Relaxed structures from a DFT study of Si on C's site at the Si core of the basal 30° Shockley partial in SiC (P63mc)

They can include metastable forms and reference structures, such as a clean host or a free molecule. Learned potentials proposed many of the starting structures, and made any amorphous part.

The defect in the dipole's cell (C447Si449, charge +2), relaxed in r2SCAN:
896
Lattice="19.1785 -20.1684 -0.681 18.2296 20.1684 0.7312 0 0 12.3107" pbc="T T T"
C 20.697 -0.315 0.039
Si 17.146 0.312 0.046
C 15.398 -0.329 0.097
Si 11.869 0.265 0.051
C 17.274 -17.953 0.172
Si 20.84 -17.332 0.182
C 20.889 -15.442 0.239
Si 19.12 -14.805 0.25
C 20.892 -5.357 0.249
Si 19.099 -4.731 0.236
C 19.046 -2.835 0.17
C 24.413 -2.813 0.207
Si 15.49 -2.217 0.201
Si 20.806 -2.205 0.15
Si 26.184 -2.163 0.221
Si 27.32 0.711 0.186
C 15.557 -15.425 0.275
C 19.142 -12.911 0.285
C 24.502 -12.931 0.308
Si 15.592 -12.275 0.323
Si 20.928 -12.291 0.286
C 15.595 -10.395 0.325
C 20.932 -10.399 0.3
Si 17.372 -9.766 0.302
Si 22.713 -9.77 0.321
C 17.362 -7.875 0.287
C 22.703 -7.867 0.318
Si 15.583 -7.255 0.302
Si 20.915 -7.249 0.286
C 15.562 -5.371 0.277
Si 13.781 -4.751 0.316
Si 24.457 -4.715 0.286
C 13.742 -2.86 0.281
Si 10.249 -2.316 0.339
C 13.809 -12.887 0.367
C 10.258 -10.38 0.435
C 26.287 -10.412 0.379
Si 12.038 -9.762 0.38
Si 28.07 -9.784 0.442
C 12.033 -7.885 0.36
Si 10.252 -7.278 0.422
Si 26.276 -7.241 0.392
C 10.248 -5.409 0.424
C 26.263 -5.332 0.367
C 28.063 -7.868 0.464
Si 8.478 -4.781 0.497
Si 29.895 -4.737 0.527
C 8.486 -2.905 0.534
C 31.672 -5.361 0.572
C 29.926 -2.83 0.563
Si 4.998 -2.221 0.644
Si 31.736 -2.192 0.647
Si 8.667 0.247 0.59
C 3.217 -2.844 0.655
C 5.073 -0.328 0.742
C 31.865 -0.281 0.795
Si 3.327 0.312 0.766
Si 35.428 0.326 0.809
C 3.426 2.202 0.863
Si 7.052 2.785 0.932
Si 33.755 2.859 0.943
Si 30.181 0.471 0.96
C 8.848 2.113 0.987
C 30.214 2.325 1.031
C 7.091 4.682 0.99
Si 5.306 5.334 0.957
Si 7.113 7.851 1.035
Si 10.7 5.291 1.119
Si 32.031 5.4 1.067
C 10.692 7.206 1.119
Si 28.483 3.032 1.193
C 28.493 4.867 1.191
C 26.708 7.316 1.249
Si 12.474 7.846 1.202
Si 28.489 7.924 1.186
C 12.465 9.749 1.209
Si 24.925 10.408 1.236
C 24.928 12.286 1.227
Si 12.474 12.908 1.232
C 12.5 4.682 1.259
C 23.18 4.759 1.347
Si 16.078 5.349 1.334
Si 26.705 5.451 1.267
C 16.054 7.245 1.285
C 21.384 7.268 1.32
Si 17.828 7.877 1.309
Si 23.149 7.909 1.298
C 17.818 9.766 1.292
C 23.149 9.783 1.274
Si 14.25 10.384 1.256
Si 19.596 10.401 1.295
C 14.253 12.287 1.271
C 19.602 12.294 1.298
Si 17.827 12.915 1.302
Si 23.157 12.913 1.272
C 17.849 14.806 1.327
C 23.172 14.794 1.298
Si 16.08 15.437 1.319
Si 21.409 15.433 1.33
C 14.344 2.19 1.431
C 24.994 2.259 1.367
Si 12.525 2.784 1.358
Si 17.916 2.838 1.444
Si 23.21 2.875 1.408
C 17.868 4.726 1.37
Si 21.398 5.379 1.361
C 16.126 17.336 1.371
Si 17.923 17.964 1.396
Si 25.012 0.355 1.529
C 19.709 2.216 1.454
C 18.002 19.86 1.474
C 18.06 -0.322 1.594
C 23.308 -0.305 1.587
Si 14.453 0.299 1.609
Si 19.802 0.321 1.564
C 19.934 -17.958 1.705
Si 18.176 -17.323 1.721
C 16.393 -2.844 1.741
C 21.719 -2.829 1.712
Si 18.146 -2.21 1.699
Si 23.481 -2.195 1.713
C 12.665 -0.35 1.699
C 18.219 -15.436 1.782
Si 16.456 -14.794 1.815
Si 21.797 -14.816 1.788
C 21.82 -12.918 1.822
Si 18.257 -12.284 1.83
Si 23.608 -12.3 1.845
C 18.261 -10.398 1.838
Si 20.04 -9.768 1.837
C 14.695 -7.874 1.849
C 20.03 -7.872 1.827
Si 18.247 -7.251 1.82
C 18.224 -5.363 1.787
C 23.573 -5.343 1.827
Si 16.439 -4.736 1.799
Si 21.772 -4.726 1.784
C 27.193 -2.72 1.822
Si 12.828 -2.232 1.812
C 16.474 -12.905 1.851
Si 12.93 -12.256 1.92
C 12.929 -10.386 1.91
C 23.608 -10.403 1.866
Si 14.705 -9.761 1.868
Si 25.391 -9.775 1.911
C 25.382 -7.863 1.919
Si 12.913 -7.258 1.887
Si 23.592 -7.243 1.862
C 12.894 -5.375 1.871
Si 11.113 -4.753 1.947
Si 27.182 -4.675 1.898
Si 9.364 -9.765 1.984
C 9.362 -7.893 1.967
Si 7.588 -7.27 2.026
Si 28.961 -7.244 2.02
C 7.596 -5.397 2.046
C 28.966 -5.333 2.03
C 11.067 -2.829 1.953
Si 5.837 -4.747 2.103
Si 32.581 -4.727 2.133
Si 7.665 -2.258 2.115
Si 29.038 -2.16 2.092
C 5.875 -2.855 2.158
C 32.623 -2.821 2.183
Si 2.348 -2.208 2.203
Si 34.432 -2.202 2.235
C 7.827 -0.367 2.193
C 2.419 -0.314 2.281
C 34.526 -0.303 2.333
Si 0.671 0.32 2.298
Si 6.027 0.286 2.271
C 29.256 -0.265 2.41
Si 32.784 0.343 2.365
C 6.126 2.173 2.438
Si 4.347 2.818 2.42
Si 27.609 0.576 2.454
C 32.855 2.232 2.476
C 4.396 4.711 2.479
Si 9.782 2.724 2.618
Si 31.125 2.914 2.566
C 9.793 4.642 2.622
C 31.137 4.783 2.62
Si 8.003 5.303 2.554
C 8.009 7.216 2.579
Si 9.794 7.84 2.647
Si 29.382 5.451 2.716
C 29.38 7.315 2.72
C 9.787 9.748 2.672
Si 11.57 10.383 2.737
C 27.625 2.399 2.762
C 25.828 4.805 2.825
Si 13.397 5.326 2.801
C 13.378 7.228 2.758
C 24.043 7.289 2.835
Si 15.155 7.863 2.811
Si 25.815 7.918 2.794
C 15.145 9.757 2.803
C 20.486 9.773 2.834
C 25.815 9.785 2.769
Si 16.925 10.394 2.827
Si 22.26 10.408 2.817
C 11.567 12.294 2.758
C 16.93 12.292 2.836
C 22.266 12.294 2.814
Si 15.152 12.912 2.819
Si 20.494 12.917 2.837
C 15.175 14.809 2.843
C 11.609 2.135 2.899
Si 25.847 2.943 2.868
C 15.194 4.713 2.873
C 20.529 4.737 2.912
Si 18.744 5.363 2.902
Si 24.049 5.41 2.867
C 18.723 7.256 2.856
Si 20.492 7.889 2.855
C 20.514 14.803 2.863
Si 18.748 15.436 2.875
C 18.792 17.331 2.927
C 17.041 2.206 2.991
C 22.359 2.23 2.97
Si 15.239 2.824 2.96
Si 20.572 2.851 2.979
C 15.406 -0.333 3.143
C 20.699 -0.313 3.132
C 26.045 -0.25 3.087
Si 17.149 0.312 3.106
Si 22.434 0.338 3.101
C 17.277 -17.953 3.25
Si 20.808 -2.203 3.233
Si 20.843 -17.332 3.257
C 20.891 -15.442 3.316
Si 19.122 -14.805 3.326
C 20.892 -5.355 3.33
Si 19.1 -4.729 3.316
C 13.742 -2.864 3.338
C 19.048 -2.834 3.253
C 24.442 -2.794 3.278
Si 15.49 -2.22 3.267
Si 26.224 -2.141 3.303
Si 11.793 0.255 3.299
C 15.56 -15.424 3.354
C 13.812 -12.887 3.446
C 19.144 -12.911 3.362
C 24.5 -12.928 3.386
Si 15.593 -12.274 3.4
Si 20.929 -12.29 3.363
C 15.595 -10.395 3.4
C 20.932 -10.399 3.378
Si 17.372 -9.766 3.379
Si 22.713 -9.77 3.399
C 12.033 -7.885 3.437
C 17.362 -7.875 3.363
C 22.702 -7.867 3.396
Si 15.583 -7.255 3.379
Si 20.915 -7.248 3.365
C 15.562 -5.372 3.352
C 26.277 -5.307 3.43
Si 13.782 -4.753 3.388
Si 24.471 -4.703 3.36
C 10.257 -10.382 3.516
C 26.288 -10.413 3.457
Si 12.037 -9.763 3.456
Si 28.07 -9.782 3.52
C 28.063 -7.866 3.541
Si 10.252 -7.279 3.49
Si 26.281 -7.228 3.462
C 10.247 -5.412 3.495
C 31.669 -5.352 3.649
Si 8.475 -4.787 3.586
Si 29.891 -4.714 3.593
C 8.473 -2.915 3.645
C 29.931 -2.805 3.636
Si 10.229 -2.314 3.599
C 3.219 -2.843 3.726
Si 5 -2.221 3.713
Si 31.752 -2.193 3.731
C 5.083 -0.327 3.784
Si 3.332 0.312 3.822
Si 8.595 0.262 3.839
C 31.876 -0.291 3.883
Si 35.432 0.325 3.889
Si 30.153 0.376 3.928
C 3.43 2.201 3.937
Si 7.038 2.8 4.017
Si 33.758 2.86 4.02
Si 5.302 5.339 4.035
C 8.813 2.137 4.083
C 30.228 2.259 4.096
C 7.083 4.692 4.069
Si 32.034 5.402 4.148
Si 7.112 7.851 4.113
C 10.219 -0.506 4.161
Si 10.702 5.292 4.193
C 10.693 7.206 4.195
Si 28.513 2.965 4.252
C 12.505 4.686 4.33
C 28.494 4.818 4.273
Si 26.714 5.429 4.344
C 26.712 7.301 4.326
Si 12.474 7.846 4.279
Si 28.489 7.92 4.268
C 12.465 9.749 4.286
Si 14.249 10.385 4.333
Si 24.925 10.407 4.314
C 14.251 12.29 4.348
C 24.928 12.286 4.305
Si 12.472 12.915 4.31
Si 23.157 12.913 4.347
C 25.005 2.268 4.439
Si 12.538 2.795 4.429
C 17.867 4.725 4.448
C 23.186 4.757 4.423
Si 16.076 5.348 4.412
Si 21.402 5.378 4.438
C 16.054 7.244 4.363
C 21.386 7.267 4.398
Si 17.828 7.877 4.386
Si 23.153 7.903 4.375
C 17.818 9.766 4.37
C 23.15 9.779 4.352
Si 19.596 10.401 4.373
C 19.602 12.294 4.376
Si 17.827 12.915 4.38
C 17.85 14.806 4.405
C 23.173 14.794 4.371
Si 16.081 15.436 4.397
Si 21.409 15.433 4.405
C 16.128 17.335 4.449
C 14.359 2.191 4.503
C 19.707 2.216 4.533
Si 17.914 2.837 4.522
Si 23.218 2.876 4.484
Si 17.924 17.964 4.475
Si 19.795 0.321 4.647
Si 25.105 0.389 4.573
C 18.004 19.86 4.555
C 18.044 -0.319 4.676
C 23.385 -0.294 4.654
Si 14.536 0.299 4.672
C 19.939 -17.959 4.782
Si 18.181 -17.323 4.798
C 16.382 -2.84 4.82
C 21.737 -2.821 4.787
Si 18.14 -2.208 4.777
Si 23.507 -2.188 4.787
C 12.848 -0.365 4.756
C 18.223 -15.435 4.859
Si 16.461 -14.793 4.891
Si 21.794 -14.812 4.866
C 16.476 -12.903 4.928
C 21.818 -12.915 4.9
Si 18.258 -12.284 4.907
Si 23.608 -12.3 4.923
C 18.261 -10.398 4.916
C 23.609 -10.401 4.943
Si 14.709 -9.768 4.945
Si 20.04 -9.768 4.915
C 14.705 -7.888 4.927
C 20.028 -7.871 4.904
Si 18.245 -7.25 4.897
Si 23.595 -7.239 4.937
C 12.927 -5.414 4.948
C 18.22 -5.362 4.865
C 23.581 -5.338 4.899
Si 16.434 -4.735 4.877
Si 21.78 -4.721 4.86
C 27.194 -2.739 4.905
Si 12.873 -2.259 4.886
Si 12.928 -12.258 4.996
C 12.927 -10.387 4.987
Si 25.393 -9.772 4.985
C 9.364 -7.886 5.045
C 25.385 -7.856 4.991
Si 12.93 -7.279 4.964
Si 11.153 -4.833 5.021
Si 27.183 -4.681 4.976
C 11.167 -3.006 5.022
Si 9.364 -9.761 5.061
Si 7.587 -7.272 5.105
Si 28.963 -7.242 5.094
C 7.589 -5.402 5.126
C 28.97 -5.329 5.102
Si 5.827 -4.753 5.181
Si 32.582 -4.73 5.21
C 5.842 -2.868 5.238
Si 7.601 -2.25 5.197
Si 29.024 -2.186 5.16
C 32.632 -2.828 5.264
Si 2.356 -2.209 5.281
Si 34.437 -2.203 5.314
C 7.615 -0.358 5.293
C 2.441 -0.314 5.356
C 29.175 -0.273 5.385
C 34.53 -0.305 5.411
Si 0.684 0.319 5.373
Si 5.93 0.302 5.362
Si 32.789 0.338 5.427
C 6.102 2.187 5.519
Si 4.337 2.83 5.5
C 32.862 2.228 5.552
Si 31.127 2.891 5.624
C 4.39 4.718 5.557
Si 8.005 5.304 5.631
Si 9.801 2.737 5.685
C 9.799 4.649 5.699
C 31.138 4.768 5.69
C 8.01 7.215 5.657
Si 9.795 7.839 5.724
C 9.788 9.747 5.748
Si 27.627 0.535 5.788
C 27.61 2.331 5.817
Si 29.38 5.425 5.791
C 13.376 7.226 5.836
C 29.379 7.297 5.798
C 25.817 9.782 5.846
Si 11.57 10.383 5.814
C 11.568 12.295 5.835
C 10.244 -0.514 5.901
C 25.833 4.791 5.906
Si 13.394 5.323 5.881
Si 24.053 5.404 5.946
C 18.724 7.256 5.933
C 24.047 7.284 5.913
Si 15.154 7.863 5.888
Si 20.494 7.888 5.933
Si 25.819 7.911 5.871
C 15.144 9.757 5.88
C 20.487 9.772 5.911
Si 16.925 10.393 5.905
Si 22.261 10.407 5.894
C 16.93 12.291 5.913
C 22.268 12.294 5.891
Si 15.153 12.911 5.896
Si 20.495 12.917 5.915
C 15.176 14.806 5.92
C 20.517 14.804 5.941
C 11.639 2.154 5.959
C 22.369 2.23 6.044
Si 15.235 2.823 6.04
Si 25.835 2.932 5.951
C 15.192 4.712 5.954
C 20.533 4.736 5.989
Si 18.746 5.362 5.979
Si 18.75 15.436 5.953
C 18.797 17.331 6.004
C 17.037 2.207 6.072
Si 20.577 2.85 6.055
C 20.722 -0.31 6.199
C 26.071 -0.269 6.187
Si 11.868 0.265 6.206
Si 17.142 0.313 6.202
Si 22.469 0.339 6.169
C 17.282 -17.953 6.325
Si 20.841 -17.332 6.337
C 19.054 -2.832 6.325
Si 20.816 -2.201 6.306
C 15.395 -0.329 6.253
C 15.563 -15.422 6.428
C 20.89 -15.442 6.394
Si 19.121 -14.805 6.405
C 19.143 -12.911 6.441
Si 20.929 -12.29 6.442
C 17.362 -7.875 6.442
Si 20.916 -7.247 6.441
C 15.561 -5.372 6.432
C 20.895 -5.353 6.404
Si 19.102 -4.728 6.391
Si 24.472 -4.707 6.437
C 13.741 -2.86 6.436
C 24.448 -2.797 6.359
Si 15.489 -2.217 6.356
Si 26.233 -2.172 6.392
C 13.814 -12.884 6.518
C 24.502 -12.932 6.463
Si 15.594 -12.273 6.477
C 15.595 -10.394 6.48
C 20.932 -10.399 6.455
C 26.287 -10.414 6.532
Si 12.036 -9.764 6.535
Si 17.372 -9.766 6.457
Si 22.713 -9.769 6.475
C 12.032 -7.886 6.515
C 22.703 -7.866 6.47
Si 15.582 -7.255 6.457
Si 26.281 -7.233 6.538
C 26.277 -5.313 6.508
Si 13.78 -4.752 6.471
Si 10.249 -2.316 6.494
C 10.256 -10.385 6.59
Si 28.07 -9.785 6.595
C 28.063 -7.871 6.614
Si 10.252 -7.278 6.577
C 10.248 -5.409 6.58
C 31.668 -5.354 6.726
Si 8.478 -4.781 6.652
Si 29.89 -4.719 6.665
C 8.485 -2.905 6.69
C 29.929 -2.805 6.702
Si 8.667 0.247 6.745
C 3.218 -2.844 6.811
Si 4.998 -2.221 6.799
Si 31.751 -2.2 6.801
C 5.074 -0.328 6.897
C 31.861 -0.295 6.933
Si 3.328 0.312 6.921
Si 35.442 0.326 6.958
Si 30.138 0.381 6.956
C 3.427 2.201 7.018
C 8.848 2.113 7.142
Si 7.052 2.784 7.088
Si 33.764 2.862 7.091
C 7.091 4.681 7.145
Si 5.306 5.333 7.112
C 30.226 2.257 7.16
Si 32.038 5.406 7.214
Si 7.113 7.85 7.189
C 28.484 4.786 7.347
Si 10.7 5.291 7.274
C 10.692 7.206 7.274
Si 28.488 7.916 7.341
Si 28.502 2.925 7.354
C 12.5 4.682 7.414
Si 26.711 5.42 7.426
C 16.055 7.245 7.439
C 26.712 7.293 7.404
Si 12.474 7.846 7.357
C 12.465 9.749 7.363
C 17.818 9.766 7.447
C 23.15 9.778 7.428
Si 14.249 10.385 7.411
Si 19.596 10.401 7.45
Si 24.925 10.405 7.391
C 14.252 12.289 7.426
C 24.928 12.284 7.382
Si 12.472 12.912 7.387
Si 23.157 12.912 7.426
C 25.013 2.259 7.523
Si 12.525 2.784 7.513
C 17.868 4.726 7.524
C 23.189 4.753 7.502
Si 16.078 5.349 7.488
Si 21.404 5.376 7.516
C 21.387 7.266 7.475
Si 17.828 7.877 7.463
Si 23.154 7.901 7.453
C 19.603 12.293 7.453
Si 17.828 12.914 7.456
C 17.851 14.805 7.482
C 23.172 14.794 7.454
Si 16.082 15.435 7.474
Si 21.409 15.432 7.486
C 16.131 17.333 7.527
C 14.342 2.19 7.586
C 19.708 2.216 7.606
Si 17.916 2.838 7.597
Si 23.221 2.871 7.564
Si 17.927 17.963 7.552
C 18.011 19.859 7.627
C 18.06 -0.321 7.745
C 23.395 -0.294 7.73
Si 19.804 0.321 7.713
Si 25.13 0.38 7.69
Si 14.451 0.299 7.764
C 19.935 -17.959 7.861
Si 18.178 -17.323 7.877
C 18.22 -15.436 7.938
Si 21.797 -14.816 7.944
C 18.224 -5.363 7.941
Si 21.778 -4.722 7.936
C 16.393 -2.844 7.895
C 21.734 -2.821 7.863
Si 18.147 -2.209 7.852
Si 23.503 -2.189 7.865
C 12.663 -0.35 7.854
Si 16.458 -14.794 7.969
C 16.475 -12.905 8.006
C 21.819 -12.918 7.978
Si 18.258 -12.284 7.985
Si 23.607 -12.301 8
C 18.261 -10.398 7.993
C 23.608 -10.404 8.02
Si 14.704 -9.762 8.023
Si 20.04 -9.768 7.992
C 14.694 -7.875 8.005
C 20.03 -7.872 7.981
Si 12.913 -7.259 8.042
Si 18.247 -7.25 7.974
Si 23.593 -7.244 8.012
C 12.893 -5.375 8.026
C 23.577 -5.343 7.973
Si 16.439 -4.736 7.953
C 27.195 -2.749 7.99
Si 12.827 -2.232 7.967
Si 12.929 -12.261 8.07
C 12.927 -10.39 8.064
Si 9.363 -9.765 8.137
Si 25.391 -9.777 8.061
C 9.361 -7.894 8.122
C 25.382 -7.866 8.064
Si 11.112 -4.753 8.102
Si 27.183 -4.694 8.056
C 11.066 -2.829 8.108
Si 7.588 -7.27 8.181
Si 28.962 -7.254 8.167
C 7.596 -5.397 8.201
C 28.967 -5.348 8.169
Si 29.032 -2.186 8.23
Si 5.837 -4.747 8.258
Si 32.583 -4.734 8.286
C 5.875 -2.855 8.314
C 32.629 -2.829 8.339
Si 7.665 -2.258 8.271
C 7.827 -0.367 8.348
Si 2.349 -2.208 8.359
Si 34.437 -2.205 8.388
C 2.42 -0.314 8.437
C 29.198 -0.268 8.399
Si 6.027 0.286 8.427
C 34.54 -0.306 8.475
Si 0.673 0.32 8.454
Si 32.807 0.341 8.479
C 6.126 2.173 8.594
C 32.863 2.232 8.62
Si 4.347 2.818 8.576
C 4.396 4.71 8.635
Si 31.138 2.929 8.681
Si 8.003 5.303 8.709
C 8.009 7.215 8.734
Si 9.782 2.724 8.773
C 9.793 4.642 8.777
C 31.142 4.791 8.753
Si 9.794 7.839 8.802
C 9.787 9.746 8.826
C 27.617 2.307 8.932
Si 29.377 5.43 8.861
C 13.377 7.228 8.912
C 29.377 7.3 8.867
Si 25.817 7.912 8.947
C 25.815 9.781 8.922
Si 11.57 10.38 8.891
C 11.569 12.29 8.912
Si 25.845 2.918 9.04
C 15.194 4.713 9.028
C 25.834 4.785 8.987
Si 13.397 5.326 8.955
Si 24.053 5.401 9.026
C 18.723 7.256 9.011
C 24.046 7.283 8.992
Si 15.155 7.863 8.965
Si 20.492 7.888 9.009
C 15.145 9.756 8.957
C 20.486 9.772 8.988
Si 16.926 10.393 8.982
Si 22.26 10.407 8.97
C 16.931 12.291 8.991
C 22.266 12.293 8.968
Si 15.154 12.91 8.974
Si 20.494 12.917 8.992
C 15.177 14.806 8.998
C 20.515 14.803 9.019
Si 18.749 15.436 9.031
C 11.609 2.135 9.055
C 17.04 2.206 9.145
C 22.358 2.229 9.117
Si 15.239 2.824 9.114
Si 20.572 2.85 9.13
C 20.529 4.737 9.065
Si 18.744 5.363 9.056
C 18.792 17.331 9.084
Si 22.441 0.334 9.233
Si 27.723 0.489 9.237
C 15.405 -0.333 9.296
C 20.701 -0.313 9.266
C 26.054 -0.28 9.276
Si 17.148 0.311 9.258
C 17.275 -17.953 9.405
Si 20.842 -17.332 9.413
C 19.049 -2.834 9.404
C 24.43 -2.808 9.434
Si 15.49 -2.22 9.421
Si 20.809 -2.203 9.382
C 15.558 -15.425 9.507
C 20.89 -15.443 9.472
Si 19.12 -14.805 9.482
C 19.143 -12.911 9.518
C 24.5 -12.929 9.541
Si 20.928 -12.291 9.519
C 20.932 -10.4 9.533
Si 17.372 -9.766 9.534
C 17.362 -7.875 9.518
C 22.704 -7.868 9.548
Si 15.583 -7.256 9.534
Si 20.916 -7.248 9.518
C 15.563 -5.372 9.506
C 20.894 -5.356 9.481
Si 13.782 -4.754 9.543
Si 19.101 -4.729 9.469
Si 24.464 -4.717 9.513
C 13.742 -2.864 9.492
Si 26.209 -2.184 9.47
Si 11.793 0.255 9.455
C 13.811 -12.887 9.598
Si 15.592 -12.275 9.554
C 15.595 -10.395 9.555
C 26.287 -10.413 9.611
Si 12.038 -9.763 9.611
Si 22.713 -9.771 9.553
C 12.033 -7.886 9.592
Si 10.252 -7.28 9.645
Si 26.276 -7.247 9.611
C 10.247 -5.412 9.65
C 26.265 -5.342 9.575
C 10.257 -10.381 9.667
Si 28.07 -9.786 9.674
C 28.064 -7.871 9.694
Si 8.475 -4.787 9.741
Si 29.897 -4.759 9.722
C 29.935 -2.869 9.748
C 31.676 -5.369 9.803
C 8.473 -2.915 9.8
Si 10.229 -2.314 9.754
C 3.218 -2.843 9.882
Si 5 -2.221 9.869
Si 31.743 -2.209 9.877
C 5.083 -0.327 9.941
Si 30.276 0.479 9.859
C 31.916 -0.3 9.996
Si 3.332 0.312 9.979
Si 8.595 0.262 9.994
Si 35.429 0.325 10.042
C 3.429 2.201 10.093
C 8.813 2.137 10.239
C 30.245 2.323 10.213
Si 7.038 2.8 10.173
Si 33.757 2.86 10.173
C 7.083 4.692 10.225
Si 5.302 5.338 10.191
C 10.22 -0.505 10.316
Si 10.702 5.291 10.349
Si 32.033 5.402 10.296
Si 7.112 7.85 10.267
Si 28.49 2.971 10.429
C 28.489 4.823 10.423
C 10.692 7.206 10.35
Si 12.474 7.845 10.435
Si 28.488 7.921 10.416
C 12.466 9.747 10.442
C 12.506 4.686 10.486
Si 26.708 5.437 10.501
C 16.054 7.244 10.518
C 26.71 7.306 10.481
Si 17.827 7.876 10.541
Si 23.15 7.907 10.528
C 17.818 9.766 10.525
C 23.149 9.782 10.504
Si 14.251 10.382 10.489
Si 19.596 10.401 10.527
Si 24.925 10.408 10.467
C 14.255 12.284 10.504
C 19.602 12.294 10.531
C 24.928 12.286 10.458
Si 12.476 12.903 10.465
Si 17.827 12.914 10.535
Si 23.157 12.913 10.502
C 23.173 14.794 10.526
C 24.986 2.261 10.598
Si 12.538 2.794 10.584
Si 23.208 2.874 10.638
C 17.867 4.725 10.603
C 23.179 4.758 10.579
Si 16.076 5.347 10.566
Si 21.398 5.379 10.591
C 21.384 7.268 10.552
C 17.85 14.806 10.56
Si 16.08 15.436 10.552
Si 21.409 15.433 10.561
C 16.127 17.335 10.606
Si 17.923 17.964 10.631
Si 25.042 0.363 10.741
C 14.36 2.191 10.658
C 19.706 2.215 10.684
Si 17.914 2.836 10.676
C 18.002 19.86 10.71
C 18.043 -0.32 10.825
C 23.326 -0.302 10.781
Si 14.537 0.298 10.827
Si 19.794 0.32 10.79
C 19.936 -17.959 10.938
C 21.723 -2.828 10.941
Si 18.139 -2.209 10.93
Si 23.485 -2.193 10.939
C 12.849 -0.365 10.911
Si 18.177 -17.325 10.955
C 18.219 -15.436 11.015
Si 16.456 -14.795 11.048
Si 21.793 -14.812 11.022
C 18.221 -5.363 11.019
Si 16.434 -4.735 11.031
Si 21.774 -4.726 11.015
C 16.382 -2.841 10.973
Si 12.873 -2.259 11.041
C 16.473 -12.905 11.084
C 21.818 -12.916 11.056
Si 12.93 -12.255 11.15
Si 18.256 -12.285 11.063
Si 23.607 -12.301 11.079
C 12.93 -10.385 11.143
C 18.26 -10.398 11.071
C 23.608 -10.403 11.099
Si 14.71 -9.767 11.101
Si 20.039 -9.768 11.069
Si 25.392 -9.776 11.142
C 14.706 -7.887 11.082
C 20.029 -7.872 11.059
C 25.384 -7.863 11.148
Si 12.93 -7.279 11.119
Si 18.245 -7.251 11.052
Si 23.593 -7.245 11.092
C 12.928 -5.414 11.103
C 23.575 -5.347 11.054
Si 27.142 -4.738 11.132
C 27.118 -2.839 11.059
Si 9.365 -9.76 11.215
C 9.364 -7.885 11.2
Si 11.153 -4.833 11.176
C 11.167 -3.006 11.178
Si 7.587 -7.272 11.26
Si 28.962 -7.25 11.25
C 7.588 -5.402 11.281
C 28.964 -5.335 11.255
Si 5.827 -4.753 11.337
Si 28.963 -2.439 11.272
Si 32.579 -4.732 11.365
C 5.842 -2.868 11.393
C 32.621 -2.822 11.419
Si 2.355 -2.208 11.437
Si 7.601 -2.25 11.352
C 7.615 -0.358 11.448
Si 28.936 -0.251 11.417
Si 34.431 -2.201 11.468
C 2.438 -0.313 11.513
Si 0.679 0.319 11.531
Si 5.93 0.303 11.517
C 34.52 -0.303 11.564
Si 32.779 0.345 11.587
C 6.102 2.187 11.674
C 32.855 2.231 11.706
Si 4.336 2.83 11.656
C 4.389 4.718 11.713
Si 9.801 2.737 11.841
Si 31.125 2.905 11.779
C 31.135 4.778 11.842
Si 8.005 5.304 11.786
C 8.009 7.216 11.812
C 9.799 4.649 11.854
Si 29.381 5.449 11.938
C 29.38 7.314 11.945
Si 9.794 7.839 11.88
C 9.787 9.746 11.905
C 27.562 2.461 12.002
Si 13.395 5.323 12.037
C 13.376 7.226 11.992
Si 15.155 7.862 12.044
Si 25.813 7.92 12.024
C 15.145 9.755 12.036
C 25.815 9.788 12
Si 11.57 10.38 11.97
Si 22.261 10.409 12.048
C 11.568 12.291 11.99
C 22.268 12.295 12.046
C 10.244 -0.514 12.056
C 11.639 2.154 12.114
Si 25.8 2.987 12.099
C 15.192 4.712 12.109
C 20.529 4.737 12.143
C 25.806 4.835 12.061
Si 18.744 5.363 12.134
Si 24.034 5.425 12.101
C 18.722 7.256 12.088
C 24.037 7.299 12.068
Si 20.492 7.889 12.088
C 20.486 9.773 12.066
Si 16.925 10.393 12.06
C 16.931 12.291 12.069
Si 15.153 12.91 12.052
Si 20.495 12.918 12.07
C 15.174 14.808 12.076
C 20.516 14.804 12.096
Si 18.749 15.437 12.108
C 17.039 2.206 12.228
C 22.358 2.229 12.199
Si 15.236 2.823 12.195
Si 20.572 2.85 12.21
C 18.795 17.332 12.161
C 25.831 -0.295 12.297
Si 22.433 0.333 12.313
